Relaxed structures from a DFT study of a C vacancy near the interface of SiO2 on 4H-SiC(11-20)

They can include metastable forms and reference structures, such as a clean host or a free molecule. Learned potentials proposed many of the starting structures, and made any amorphous part.

A periodic cell (C79H4O57Si106), relaxed in r2SCAN:
246
Lattice="10.6618 0 0 0 10.0772 0 0.455 0.5969 26.1351" pbc="T T T"
C 8.101 2.11 0.523
Si 2.801 0.144 0.604
C 2.834 2.074 0.567
C 6.408 9.514 0.606
Si 8.108 0.208 0.706
Si 1.024 2.627 0.747
Si 4.567 5.195 0.739
C 4.542 7.077 0.668
C 10.036 7.218 0.735
Si 6.332 7.62 0.661
C 1.078 9.509 0.749
Si 6.328 2.718 0.773
C 0.925 4.524 0.776
C 6.329 4.59 0.819
Si 9.912 5.347 0.783
Si 1.163 7.664 0.881
Si 9.014 2.723 2.131
Si 5.436 0.144 2.159
Si 0.114 0.166 2.216
C 0.115 2.05 2.247
Si 3.69 2.662 2.18
C 7.255 7.103 2.227
Si 9.031 7.766 2.23
C 3.661 9.612 2.194
C 8.999 9.654 2.23
C 5.454 2.032 2.263
C 3.673 4.547 2.252
C 9.016 4.615 2.27
Si 1.899 5.156 2.287
Si 7.237 5.218 2.311
Si 3.704 7.709 2.251
C 1.966 7.028 2.373
Si 2.784 0.161 3.746
C 2.78 2.053 3.739
C 8.121 2.082 3.722
C 6.339 9.609 3.731
Si 8.111 0.188 3.76
Si 0.997 2.672 3.786
Si 6.337 2.675 3.787
C 1 4.555 3.819
C 6.333 4.566 3.82
Si 4.56 5.192 3.791
Si 9.892 5.206 3.808
C 4.591 7.093 3.785
C 9.895 7.109 3.789
Si 1.017 7.713 3.823
Si 6.36 7.725 3.77
C 1.009 9.602 3.765
Si 0.112 0.16 5.309
Si 5.443 0.159 5.292
C 0.109 2.05 5.321
C 5.444 2.052 5.323
Si 3.665 2.674 5.295
Si 8.996 2.685 5.295
C 3.666 4.565 5.329
C 8.996 4.573 5.337
Si 1.891 5.194 5.341
Si 7.22 5.2 5.344
C 7.229 7.097 5.325
Si 3.677 7.716 5.317
Si 9 7.726 5.322
C 3.666 9.605 5.301
C 8.991 9.618 5.311
C 1.898 7.091 5.355
Si 2.774 0.158 6.846
C 2.771 2.053 6.841
C 8.101 2.058 6.846
C 6.324 9.607 6.849
Si 8.101 0.164 6.852
Si 0.992 2.676 6.858
Si 6.323 2.677 6.864
C 0.995 4.565 6.875
C 6.326 4.567 6.88
Si 4.551 5.196 6.867
Si 9.882 5.2 6.868
C 4.556 7.092 6.862
C 9.884 7.098 6.868
Si 1.001 7.718 6.873
Si 6.331 7.719 6.859
C 0.994 9.606 6.858
C 5.43 2.053 8.407
C 10.758 2.054 8.399
Si 3.652 2.674 8.386
Si 8.981 2.678 8.396
C 3.658 4.564 8.408
C 8.987 4.567 8.402
Si 1.882 5.194 8.407
Si 7.211 5.198 8.414
C 1.886 7.09 8.411
C 7.215 7.094 8.407
Si 3.664 7.715 8.397
Si 8.989 7.721 8.401
C 3.653 9.603 8.398
C 8.981 9.61 8.405
Si 5.431 10.235 8.398
Si 10.76 10.238 8.396
C 2.756 2.049 9.919
C 8.082 2.053 9.944
Si 0.978 2.672 9.938
C 0.989 4.563 9.946
Si 4.548 5.191 9.949
Si 9.872 5.196 9.931
C 4.554 7.086 9.935
C 9.877 7.096 9.944
Si 0.991 7.72 9.931
Si 6.328 7.718 9.946
C 0.977 9.606 9.944
Si 2.761 10.231 9.943
Si 8.083 10.236 9.948
Si 6.307 2.675 9.955
C 6.32 4.566 9.958
C 6.309 9.606 9.951
C 5.415 2.056 11.503
C 10.726 2.05 11.484
Si 3.639 2.661 11.458
Si 8.953 2.672 11.488
C 3.662 4.554 11.493
C 8.975 4.564 11.461
Si 1.898 5.193 11.471
Si 7.196 5.194 11.502
C 1.892 7.091 11.465
C 7.222 7.095 11.497
Si 3.672 7.712 11.463
Si 8.995 7.731 11.482
C 3.642 9.595 11.493
C 8.952 9.616 11.506
Si 5.414 10.239 11.503
Si 10.737 10.228 11.484
C 2.696 2.005 12.929
Si 0.98 2.7 12.988
C 1.017 4.595 13.011
Si 9.888 5.216 12.953
C 4.563 7.06 12.991
C 9.921 7.103 13.027
Si 1.003 7.726 12.957
Si 6.33 7.745 13.024
C 0.965 9.577 13.028
Si 2.723 10.19 13.05
C 8.043 2.054 13.06
Si 6.273 2.669 13.079
C 6.323 4.568 13.08
Si 4.528 5.169 13.06
C 6.25 9.63 13.071
Si 8.053 10.23 13.082
O 2.082 7.003 14.281
C 10.709 2.098 14.491
Si 3.482 2.59 14.474
Si 8.975 2.78 14.477
C 9.033 4.654 14.498
Si 3.729 7.701 14.495
C 5.263 2.018 14.584
C 3.622 4.506 14.636
Si 1.803 5.231 14.622
Si 7.263 5.316 14.556
C 7.239 7.178 14.57
Si 9.016 7.729 14.578
C 3.491 9.489 14.632
C 9.04 9.58 14.568
Si 10.756 10.277 14.554
Si 5.272 10.184 14.668
H 8.531 9.94 15.473
H 2.829 2.087 15.687
O 0.493 2.669 15.791
Si 10.252 5.408 15.775
O 9.816 6.99 15.841
O 4.658 7.243 15.779
O 5.459 2.702 15.863
O 6.368 5.03 15.894
O 6.1 9.444 15.877
O 0.924 9.908 15.871
Si 4.933 4.271 16.023
Si 6.216 7.808 16.035
O 8.612 2.461 16.062
Si 2.45 9.576 16.412
Si 9.939 2.94 16.907
O 2.098 8.057 17.113
O 10.042 4.563 17.155
O 3.179 0.449 17.372
O 4.318 4.583 17.464
O 6.858 7.502 17.487
O 9.993 2.185 18.289
Si 1.987 7.916 18.739
Si 7.188 8.181 18.947
O 8.699 8.79 18.921
Si 4.635 4.168 18.992
O 4.271 2.627 19.218
O 3.533 8.055 19.246
O 5.984 9.247 19.2
O 6.2 4.347 19.318
O 0.741 8.865 19.253
O 1.634 6.484 19.48
Si 9.454 2.122 19.814
O 7.893 2.487 19.939
Si 9.953 9.167 19.913
O 3.785 5.083 19.982
Si 4.556 9.071 19.959
O 3.678 10.369 20.137
O 1.827 2.236 20.174
O 7.145 7.132 20.167
O 9.793 0.644 20.302
Si 3.382 1.823 20.279
Si 7.026 3.7 20.557
O 10.189 3.202 20.745
Si 2.498 5.76 20.663
O 7.865 4.901 21.229
Si 1.038 3.119 21.276
O 1.592 4.628 21.377
O 9.789 8.443 21.352
O 4.899 8.546 21.451
Si 7.204 6.332 21.573
O 6.074 3.192 21.737
O 3.739 2.18 21.823
O 3.07 6.694 21.871
O 5.707 6.215 22.216
Si 4.495 7.295 22.372
Si 5.091 2.332 22.661
O 1.072 2.383 22.734
O 8.139 7.026 22.697
Si 9.009 8.384 22.763
O 5.843 0.947 23.001
O 7.991 9.601 23.089
Si 7.161 0.657 23.897
O 8.057 2.017 23.937
O 4.404 7.807 23.91
O 10.13 8.3 23.942
O 4.672 3.042 24.046
O 10.044 3.757 24.045
Si 0.881 3.15 24.138
O 2.254 4.029 24.336
O 7.592 4.555 24.433
Si 8.643 3.293 24.738
Si 3.67 3.692 25.113
Si 3.957 8.316 25.365
Si 10.295 8.974 25.391
O 6.465 10.443 25.368
Si 7.76 5.786 25.504
O 7.44 7.409 25.469
O 0.966 9.943 25.522
O 3.864 9.959 25.471
O 9.147 10.109 25.527
O 0.782 2.447 25.605
O 4.293 5.13 25.562
O 9.37 5.641 25.683
O 2.464 7.724 25.706
H 6.015 2.859 25.754
H 1.907 5.525 26.044

A periodic cell (C79H4O57Si106), relaxed in r2SCAN:
246
Lattice="10.6618 0 0 0 10.0772 0 0.455 0.5969 26.1351" pbc="T T T"
C 8.103 2.113 0.521
Si 2.801 0.146 0.601
C 2.829 2.076 0.572
C 6.41 9.518 0.596
Si 8.111 0.21 0.7
Si 1.021 2.629 0.747
Si 4.568 5.195 0.735
C 4.543 7.078 0.663
C 10.036 7.221 0.731
Si 6.333 7.624 0.656
C 1.077 9.511 0.744
Si 6.33 2.721 0.771
C 0.925 4.527 0.776
C 6.331 4.593 0.818
Si 9.913 5.35 0.783
Si 1.162 7.667 0.881
Si 9.016 2.727 2.131
Si 5.438 0.149 2.153
Si 0.116 0.169 2.215
C 0.116 2.053 2.248
Si 3.692 2.666 2.181
C 7.256 7.108 2.223
Si 3.707 7.713 2.248
Si 9.033 7.77 2.228
C 3.663 9.616 2.192
C 9.001 9.658 2.227
C 5.456 2.037 2.263
C 3.676 4.551 2.25
C 9.019 4.619 2.271
Si 1.901 5.16 2.287
Si 7.24 5.222 2.309
C 1.968 7.032 2.372
Si 2.789 0.166 3.746
C 2.784 2.058 3.741
C 8.125 2.087 3.723
C 6.344 9.615 3.727
Si 8.116 0.193 3.758
Si 1.002 2.677 3.787
Si 6.341 2.68 3.786
C 1.004 4.56 3.82
C 6.338 4.572 3.82
Si 4.565 5.197 3.79
Si 9.897 5.211 3.809
C 4.596 7.099 3.783
C 9.899 7.114 3.788
Si 1.022 7.718 3.823
Si 6.365 7.731 3.767
C 1.014 9.608 3.764
Si 0.119 0.166 5.31
Si 5.45 0.165 5.29
C 0.116 2.057 5.325
C 5.451 2.058 5.323
Si 3.671 2.681 5.296
Si 9.003 2.691 5.296
C 3.673 4.572 5.329
C 9.004 4.579 5.34
Si 1.897 5.2 5.342
Si 7.227 5.207 5.343
C 7.235 7.104 5.322
Si 3.683 7.722 5.317
Si 9.007 7.732 5.323
C 3.673 9.611 5.301
C 8.998 9.624 5.31
C 1.904 7.097 5.355
Si 2.783 0.165 6.847
C 2.78 2.06 6.844
C 8.111 2.065 6.848
C 6.333 9.614 6.848
Si 8.111 0.171 6.854
Si 1.001 2.683 6.863
Si 6.332 2.684 6.864
C 1.005 4.572 6.879
C 6.336 4.575 6.88
Si 4.561 5.204 6.866
Si 9.891 5.208 6.872
C 4.565 7.1 6.861
C 9.893 7.105 6.871
Si 1.01 7.725 6.875
Si 6.341 7.726 6.856
C 1.003 9.614 6.86
C 5.441 2.062 8.407
C 10.768 2.062 8.409
Si 3.662 2.682 8.388
Si 8.993 2.687 8.398
C 3.67 4.573 8.408
C 9 4.577 8.41
Si 1.894 5.202 8.41
Si 7.224 5.207 8.412
C 1.898 7.099 8.412
C 7.227 7.103 8.402
Si 3.676 7.723 8.398
Si 9.001 7.729 8.407
C 3.664 9.612 8.4
C 8.992 9.617 8.407
Si 5.442 10.243 8.397
Si 10.771 10.246 8.4
C 2.766 2.058 9.923
C 8.097 2.064 9.946
Si 4.562 5.202 9.946
Si 9.889 5.206 9.943
C 4.567 7.097 9.938
Si 1.005 7.73 9.935
Si 6.344 7.727 9.94
C 0.989 9.617 9.948
C 6.323 9.616 9.95
Si 2.772 10.241 9.946
Si 0.989 2.68 9.952
Si 6.32 2.685 9.953
C 1.003 4.571 9.952
C 6.338 4.575 9.957
C 9.893 7.104 9.954
Si 8.099 10.245 9.952
C 5.419 2.067 11.495
C 10.744 2.063 11.511
Si 3.645 2.672 11.46
Si 8.971 2.683 11.489
C 3.673 4.566 11.488
C 9.007 4.577 11.484
Si 1.907 5.206 11.472
Si 7.226 5.204 11.494
C 1.903 7.102 11.467
C 7.248 7.105 11.483
Si 3.683 7.724 11.472
Si 9.02 7.739 11.499
C 3.654 9.606 11.496
C 8.972 9.622 11.511
Si 10.756 10.238 11.495
Si 5.424 10.251 11.498
C 2.707 2.016 12.941
C 8.047 2.058 13.036
Si 0.989 2.715 13.035
C 1.045 4.614 13.037
Si 4.575 5.186 13.029
Si 9.908 5.231 13.001
C 4.597 7.071 12.979
Si 1.035 7.731 12.981
Si 6.344 7.763 12.99
C 0.981 9.584 13.036
Si 6.284 2.676 13.061
C 6.345 4.571 13.055
C 9.939 7.113 13.071
C 6.263 9.647 13.062
Si 2.741 10.192 13.059
Si 8.066 10.237 13.079
O 2.147 7.003 14.246
C 10.687 2.102 14.534
Si 3.505 2.61 14.471
Si 8.947 2.769 14.467
C 9.003 4.652 14.524
Si 1.974 5.275 14.532
Si 7.246 5.333 14.527
C 7.217 7.191 14.531
C 5.284 2.039 14.579
C 3.691 4.534 14.608
Si 3.876 7.703 14.576
Si 8.986 7.739 14.609
C 3.527 9.5 14.636
C 9.04 9.586 14.579
Si 10.76 10.278 14.56
Si 5.288 10.21 14.66
H 8.53 9.965 15.476
H 2.827 2.164 15.697
O 5.505 2.731 15.85
O 0.97 5.292 15.784
O 0.367 2.592 15.895
O 6.333 5.116 15.878
Si 10.004 5.388 15.948
O 9.629 6.978 15.941
O 6.102 9.463 15.876
O 0.946 9.885 15.858
O 8.483 2.376 16.003
Si 4.948 4.279 16.019
Si 6.142 7.811 15.98
Si 2.477 9.589 16.4
Si 9.752 2.855 16.933
O 2.153 8.064 17.099
O 9.671 4.469 17.245
O 3.193 0.476 17.355
O 4.327 4.584 17.458
O 6.768 7.497 17.456
O 9.812 2.065 18.294
Si 1.98 7.903 18.72
Si 7.146 8.164 18.919
O 8.666 8.76 18.902
Si 4.628 4.158 18.99
O 4.249 2.622 19.218
O 0.712 8.839 19.213
O 5.962 9.245 19.198
O 6.196 4.314 19.318
O 3.519 8.04 19.253
O 1.622 6.471 19.455
Si 9.385 2.059 19.853
Si 9.927 9.125 19.897
O 3.778 5.081 19.973
Si 4.536 9.066 19.959
O 7.831 2.424 20.051
O 7.106 7.111 20.14
O 3.647 10.358 20.116
O 1.807 2.223 20.165
O 9.765 0.59 20.342
Si 3.36 1.812 20.275
Si 6.992 3.69 20.591
Si 2.482 5.752 20.646
O 10.162 3.168 20.714
O 7.846 4.898 21.232
Si 1.009 3.109 21.256
O 1.563 4.62 21.346
O 9.78 8.383 21.331
O 4.874 8.549 21.455
Si 7.178 6.332 21.56
O 3.719 2.144 21.824
O 6.009 3.246 21.77
O 3.047 6.685 21.86
O 5.682 6.214 22.203
Si 4.47 7.291 22.366
Si 5.065 2.32 22.668
O 1.054 2.392 22.724
O 8.104 7.034 22.688
Si 9.003 8.373 22.749
O 5.856 0.951 22.98
O 8.006 9.61 23.07
Si 7.17 0.66 23.883
O 8.062 2.022 23.931
O 4.385 7.8 23.905
O 10.122 8.294 23.933
O 10.041 3.768 24.045
O 4.644 2.999 24.065
Si 0.876 3.156 24.131
O 2.25 4.033 24.331
O 7.59 4.558 24.432
Si 8.642 3.298 24.736
Si 3.659 3.688 25.119
Si 3.954 8.316 25.362
Si 10.294 8.972 25.382
O 6.47 10.442 25.354
Si 7.76 5.789 25.503
O 7.44 7.412 25.465
O 0.965 9.943 25.517
O 3.864 9.959 25.469
O 9.149 10.11 25.52
O 0.781 2.452 25.6
O 4.297 5.124 25.558
O 9.37 5.644 25.684
O 2.462 7.724 25.707
H 6.018 2.861 25.752
H 1.907 5.528 26.044

A periodic cell (C79H4O57Si106), relaxed in r2SCAN:
246
Lattice="10.6618 0 0 0 10.0772 0 0.455 0.5969 26.1351" pbc="T T T"
C 8.105 2.112 0.528
Si 2.799 0.145 0.614
C 2.817 2.074 0.58
C 6.412 9.515 0.595
Si 8.113 0.204 0.71
Si 1.008 2.619 0.734
Si 4.569 5.188 0.746
C 4.537 7.072 0.663
C 10.037 7.215 0.743
Si 6.328 7.62 0.659
Si 6.326 2.715 0.774
C 0.918 4.519 0.781
C 6.328 4.587 0.831
Si 9.909 5.345 0.798
C 1.08 9.506 0.757
Si 1.162 7.66 0.897
Si 9.01 2.716 2.142
Si 5.435 0.138 2.155
Si 0.113 0.155 2.224
C 0.108 2.039 2.238
Si 3.684 2.654 2.189
C 7.252 7.096 2.225
Si 9.029 7.758 2.238
C 3.661 9.604 2.196
C 8.999 9.644 2.231
C 5.45 2.024 2.26
C 3.67 4.538 2.253
C 9.014 4.607 2.28
Si 1.895 5.145 2.295
Si 7.236 5.21 2.321
Si 3.703 7.7 2.256
C 1.966 7.017 2.38
C 2.777 2.038 3.744
C 8.118 2.067 3.725
C 6.338 9.595 3.725
Si 2.784 0.145 3.751
Si 8.11 0.173 3.763
Si 0.995 2.657 3.787
Si 6.334 2.66 3.79
C 0.998 4.538 3.824
C 6.331 4.551 3.824
Si 4.558 5.177 3.798
Si 9.892 5.191 3.819
C 4.591 7.078 3.785
C 9.894 7.094 3.793
Si 1.016 7.697 3.833
Si 6.36 7.711 3.773
C 1.009 9.588 3.767
Si 0.111 0.139 5.312
Si 5.442 0.138 5.291
C 0.108 2.03 5.321
C 5.442 2.031 5.322
Si 3.662 2.654 5.305
Si 8.995 2.664 5.301
C 3.666 4.544 5.333
C 8.997 4.552 5.344
C 7.229 7.077 5.324
Si 3.676 7.694 5.322
Si 9 7.705 5.331
C 3.666 9.584 5.3
C 8.99 9.596 5.309
Si 1.89 5.172 5.351
Si 7.219 5.179 5.351
C 1.898 7.069 5.36
C 2.77 2.026 6.849
C 8.1 2.031 6.846
C 6.324 9.58 6.843
Si 2.772 10.207 6.847
Si 0.991 2.65 6.867
Si 6.322 2.65 6.867
C 0.997 4.538 6.883
C 6.328 4.54 6.883
Si 4.552 5.168 6.876
Si 9.884 5.173 6.879
C 4.556 7.064 6.862
C 9.885 7.071 6.874
Si 1.002 7.69 6.884
Si 6.332 7.691 6.862
C 0.993 9.579 6.855
Si 8.101 10.214 6.853
C 5.427 2.02 8.406
C 10.758 2.022 8.408
Si 3.649 2.641 8.402
Si 8.982 2.647 8.398
C 3.661 4.53 8.415
C 8.992 4.536 8.411
Si 1.885 5.161 8.422
Si 7.216 5.165 8.419
C 1.886 7.057 8.419
C 7.218 7.061 8.406
Si 3.664 7.679 8.401
Si 8.991 7.687 8.413
C 3.653 9.569 8.39
C 8.981 9.576 8.4
Si 5.429 10.202 8.392
Si 10.759 10.205 8.395
C 2.75 2.009 9.939
C 8.081 2.017 9.937
Si 9.884 5.16 9.947
C 4.559 7.043 9.933
Si 6.333 7.676 9.947
C 0.975 9.565 9.932
C 6.309 9.566 9.937
Si 2.755 10.191 9.931
Si 8.084 10.197 9.942
Si 0.976 2.637 9.959
Si 6.305 2.638 9.954
C 0.998 4.527 9.96
C 6.328 4.526 9.959
Si 4.552 5.148 9.96
C 9.879 7.057 9.958
Si 0.991 7.678 9.954
C 5.397 2.01 11.492
C 10.724 2.003 11.503
Si 3.624 2.619 11.491
Si 8.959 2.637 11.476
C 3.665 4.503 11.504
C 9.003 4.53 11.482
Si 1.903 5.151 11.499
Si 7.22 5.152 11.497
C 1.89 7.042 11.48
C 7.226 7.05 11.497
Si 3.662 7.652 11.46
Si 9.011 7.683 11.511
C 3.638 9.542 11.466
C 8.955 9.567 11.492
Si 5.404 10.194 11.476
Si 10.734 10.184 11.465
C 2.69 1.952 12.992
C 8.017 2.004 13.005
C 1.036 4.521 13.026
Si 9.924 5.183 12.998
C 4.535 7 12.988
Si 6.294 7.685 13.009
C 0.952 9.553 12.988
C 6.256 9.569 13.022
Si 2.713 10.155 12.989
Si 8.045 10.18 13.043
Si 0.953 2.634 13.051
Si 6.26 2.626 13.052
C 6.342 4.521 13.052
Si 4.556 5.107 13.059
C 9.932 7.063 13.078
Si 1.085 7.675 13.068
Si 8.88 2.732 14.439
C 10.581 2.015 14.537
C 9.012 4.61 14.505
Si 7.255 5.275 14.524
Si 3.596 7.628 14.474
C 3.552 9.474 14.541
C 8.991 9.517 14.55
Si 10.687 10.216 14.476
C 5.297 1.943 14.568
Si 3.48 2.424 14.592
C 3.772 4.382 14.637
C 7.177 7.132 14.555
Si 8.952 7.673 14.592
Si 5.328 10.132 14.579
Si 1.923 4.613 14.692
H 1.737 3.201 15.115
H 8.496 9.919 15.443
O 0.968 5.41 15.75
O 4.599 7.222 15.784
O 0.921 9.82 15.761
O 2.923 1.549 15.943
O 5.509 2.594 15.873
O 6.444 4.952 15.906
Si 9.996 5.369 15.931
O 6.064 9.414 15.857
O 8.321 2.384 15.958
O 10.851 2.4 15.959
Si 5.026 4.176 16.008
O 9.571 6.946 15.958
Si 6.157 7.773 16.022
Si 2.516 10.016 16.016
Si 9.569 2.813 16.926
O 9.652 4.429 17.219
O 2.601 9.051 17.346
O 4.399 4.52 17.438
O 6.844 7.558 17.491
O 9.522 2.04 18.304
Si 2.179 8.292 18.757
Si 7.277 8.228 18.925
O 8.8 8.833 18.92
Si 4.694 4.255 18.991
O 4.298 2.744 19.331
O 1.724 6.766 19.263
O 3.717 8.077 19.309
O 0.852 9.115 19.292
O 6.126 9.347 19.259
O 6.257 4.376 19.361
O 3.696 10.45 19.756
Si 9.315 2.125 19.901
O 3.836 5.269 19.864
Si 10.02 9.251 19.947
Si 4.675 9.193 19.965
O 1.857 2.306 20.145
O 7.224 7.168 20.137
Si 3.391 1.844 20.283
O 7.786 2.44 20.287
O 9.79 0.696 20.435
Si 2.526 5.97 20.47
O 10.185 3.304 20.561
Si 6.938 3.745 20.697
Si 1.024 3.292 21.131
O 1.57 4.811 21.091
O 7.801 4.934 21.347
O 9.886 8.444 21.347
O 4.854 8.802 21.52
Si 7.207 6.417 21.57
O 3.053 6.856 21.746
O 5.836 3.352 21.794
O 3.746 1.878 21.852
O 5.68 6.399 22.137
Si 4.455 7.451 22.329
O 1.078 2.633 22.62
Si 5.053 2.281 22.695
O 8.161 7.088 22.684
Si 9.078 8.411 22.753
O 5.967 0.995 22.966
O 8.084 9.648 23.063
Si 7.252 0.683 23.899
O 8.139 2.044 23.939
O 4.346 7.846 23.893
O 10.174 8.299 23.947
O 4.572 2.923 24.081
Si 0.89 3.256 24.098
O 10.046 3.839 24.051
O 2.268 4.112 24.337
O 7.585 4.564 24.444
Si 8.668 3.329 24.76
Si 3.651 3.69 25.138
O 6.502 10.456 25.344
Si 3.945 8.326 25.372
Si 10.305 8.971 25.402
O 0.806 2.478 25.537
Si 7.749 5.791 25.519
O 7.429 7.411 25.462
O 0.965 9.951 25.534
O 3.87 9.968 25.479
O 9.148 10.101 25.526
O 4.33 5.11 25.555
H 6.02 2.864 25.746
O 9.358 5.648 25.702
O 2.456 7.728 25.714
H 1.899 5.529 26.053

A periodic cell (C79H4O57Si106, charge -1, net moment 1 μB), relaxed in r2SCAN:
246
Lattice="10.6618 0 0 0 10.0772 0 0.455 0.5969 26.1351" pbc="T T T"
C 8.098 2.118 0.521
Si 2.798 0.149 0.602
C 2.824 2.08 0.574
C 6.405 9.523 0.598
Si 8.106 0.215 0.703
Si 1.015 2.632 0.747
Si 4.564 5.2 0.738
C 4.54 7.082 0.665
C 10.033 7.225 0.731
Si 6.329 7.628 0.658
C 1.074 9.515 0.743
Si 6.325 2.726 0.773
C 0.922 4.531 0.774
C 6.327 4.598 0.818
Si 9.909 5.355 0.783
Si 1.159 7.67 0.881
Si 9.012 2.731 2.134
Si 0.113 0.173 2.216
Si 5.435 0.153 2.157
C 0.112 2.057 2.247
Si 3.687 2.669 2.184
C 7.254 7.112 2.221
Si 9.031 7.775 2.229
C 3.66 9.62 2.191
C 8.998 9.662 2.225
C 5.452 2.041 2.261
C 3.673 4.554 2.25
C 9.016 4.623 2.269
Si 1.898 5.164 2.288
Si 7.237 5.227 2.311
Si 3.704 7.716 2.251
C 1.965 7.036 2.368
Si 2.786 0.169 3.749
C 2.781 2.062 3.74
C 8.122 2.091 3.72
C 6.341 9.619 3.725
Si 8.113 0.197 3.759
Si 0.999 2.681 3.789
Si 6.338 2.684 3.788
C 1.002 4.564 3.819
C 6.335 4.575 3.817
Si 4.562 5.201 3.793
Si 9.895 5.216 3.81
C 4.593 7.103 3.782
C 9.897 7.118 3.783
Si 1.02 7.721 3.823
Si 6.362 7.734 3.769
C 1.011 9.612 3.76
Si 0.117 0.17 5.311
Si 5.448 0.169 5.293
C 0.114 2.062 5.322
C 5.449 2.062 5.32
Si 3.669 2.684 5.301
Si 9.002 2.695 5.297
C 3.672 4.576 5.327
C 9.003 4.583 5.336
Si 1.896 5.205 5.346
Si 7.225 5.21 5.345
C 1.902 7.101 5.349
C 7.233 7.107 5.316
Si 3.681 7.726 5.321
Si 9.005 7.736 5.322
C 3.671 9.615 5.299
C 8.996 9.628 5.304
C 2.78 2.063 6.842
C 8.11 2.069 6.842
C 6.332 9.618 6.842
Si 2.781 0.168 6.853
Si 8.109 0.174 6.853
Si 1.001 2.688 6.867
Si 6.332 2.687 6.866
C 1.006 4.577 6.878
C 6.336 4.577 6.875
Si 4.56 5.207 6.872
Si 9.892 5.212 6.873
C 4.562 7.103 6.86
C 9.891 7.11 6.86
Si 1.008 7.73 6.875
Si 6.338 7.729 6.857
C 1.001 9.618 6.853
C 5.442 2.063 8.402
C 10.772 2.069 8.406
Si 3.663 2.685 8.394
Si 8.995 2.692 8.398
C 3.672 4.575 8.406
C 9.004 4.581 8.403
Si 1.896 5.212 8.418
Si 7.226 5.209 8.413
C 1.893 7.107 8.402
C 7.223 7.105 8.393
Si 3.669 7.725 8.407
Si 9 7.732 8.402
C 3.663 9.614 8.398
C 8.992 9.622 8.396
Si 5.439 10.245 8.398
Si 10.773 10.252 8.401
C 2.771 2.058 9.922
C 8.101 2.068 9.935
C 6.341 4.573 9.949
Si 9.898 5.212 9.943
C 4.553 7.096 9.942
C 9.894 7.109 9.934
Si 1.007 7.736 9.945
Si 6.326 7.726 9.934
C 0.99 9.626 9.938
C 6.319 9.616 9.938
Si 8.095 10.25 9.946
Si 0.997 2.696 9.957
Si 6.324 2.685 9.954
C 1.014 4.584 9.957
Si 4.564 5.202 9.954
Si 2.773 10.238 9.957
C 7.229 7.103 11.449
C 5.429 2.058 11.491
C 10.755 2.097 11.503
Si 3.652 2.665 11.468
Si 8.985 2.695 11.48
C 3.683 4.56 11.49
C 9.02 4.581 11.475
Si 1.919 5.222 11.5
Si 7.237 5.206 11.488
C 1.901 7.109 11.465
Si 3.681 7.71 11.51
Si 8.991 7.742 11.466
C 3.658 9.594 11.503
C 8.972 9.631 11.486
Si 5.427 10.24 11.501
Si 10.754 10.271 11.481
C 2.723 1.992 12.94
Si 0.917 7.787 12.93
C 8.07 2.05 13.017
C 6.37 4.558 13.043
Si 4.593 5.158 13.044
Si 9.934 5.244 12.995
C 4.623 7.049 13.002
C 9.846 7.115 13.001
Si 6.358 7.742 12.983
C 0.957 9.645 12.994
C 6.28 9.627 13.048
Si 1.017 2.736 13.053
Si 6.31 2.663 13.057
C 1.093 4.651 13.08
Si 2.741 10.161 13.078
Si 8.08 10.227 13.065
Si 8.963 2.763 14.45
C 10.699 2.098 14.539
Si 3.557 2.542 14.463
C 9.025 4.639 14.505
Si 7.274 5.321 14.516
C 7.24 7.174 14.526
Si 10.771 10.278 14.543
C 5.341 1.99 14.574
C 3.756 4.408 14.604
Si 2.088 5.255 14.648
Si 8.997 7.722 14.58
C 9.054 9.574 14.564
Si 3.974 7.66 14.66
C 3.561 9.472 14.662
Si 5.325 10.183 14.656
O 2.575 6.811 14.796
H 8.535 9.945 15.457
H 2.876 2.079 15.682
O 0.977 5.171 15.819
O 0.966 9.879 15.834
O 0.359 2.548 15.92
O 5.55 2.656 15.863
O 6.381 5.054 15.869
Si 10.028 5.357 15.93
O 9.681 6.954 15.895
O 6.17 9.468 15.868
O 8.474 2.364 15.98
Si 5 4.209 16
Si 6.144 7.805 15.957
Si 2.486 9.582 16.406
Si 9.731 2.842 16.922
O 9.638 4.455 17.234
O 2.13 8.088 17.155
O 3.165 0.461 17.404
O 4.37 4.551 17.435
O 6.781 7.49 17.449
O 9.773 2.055 18.293
Si 1.966 7.934 18.755
Si 7.149 8.153 18.901
O 8.666 8.766 18.912
Si 4.634 4.166 18.975
O 4.255 2.632 19.23
O 5.966 9.233 19.201
O 6.193 4.332 19.343
O 3.502 8.048 19.308
O 0.709 8.874 19.267
O 1.596 6.5 19.492
Si 9.371 2.067 19.851
O 3.766 5.102 19.933
Si 9.912 9.143 19.913
Si 4.549 9.064 19.974
O 7.82 2.43 20.075
O 7.115 7.11 20.139
O 1.805 2.204 20.166
O 3.694 10.372 20.169
Si 3.365 1.819 20.278
O 9.739 0.604 20.369
Si 6.99 3.701 20.606
Si 2.482 5.758 20.642
O 10.165 3.177 20.7
Si 1.01 3.105 21.246
O 7.856 4.902 21.247
O 1.579 4.61 21.341
O 9.761 8.393 21.345
O 4.897 8.54 21.47
Si 7.182 6.336 21.558
O 3.707 2.186 21.829
O 6.013 3.261 21.793
O 3.058 6.668 21.873
O 5.688 6.202 22.207
Si 4.479 7.281 22.37
Si 5.055 2.336 22.672
O 1.042 2.394 22.721
O 8.093 7.038 22.7
Si 8.987 8.379 22.758
O 5.839 0.96 22.984
O 7.987 9.613 23.082
Si 7.153 0.669 23.886
O 8.052 2.027 23.933
O 4.39 7.794 23.912
O 10.111 8.299 23.939
O 10.034 3.77 24.046
O 4.639 3.004 24.076
Si 0.87 3.159 24.128
O 2.244 4.037 24.33
O 7.586 4.563 24.434
Si 8.635 3.301 24.738
Si 3.651 3.694 25.125
Si 3.952 8.317 25.363
Si 10.289 8.978 25.386
O 6.461 10.451 25.358
Si 7.756 5.795 25.503
O 7.436 7.417 25.465
O 0.961 9.947 25.515
O 3.86 9.961 25.468
O 9.145 10.118 25.522
O 0.778 2.456 25.597
O 4.29 5.13 25.561
O 9.366 5.651 25.682
O 2.458 7.728 25.704
H 6.016 2.869 25.752
H 1.903 5.532 26.043
